[AM05] orthorhombic GeSc2SeTeS2 in Imm2 (remark: doubtful: it includes the strain energy of another functional's geometry): mixing enthalpy with respect to Imm2 GeSc2SeTe3 and Imm2 GeSc2SeS3 = 17.03 meV per atom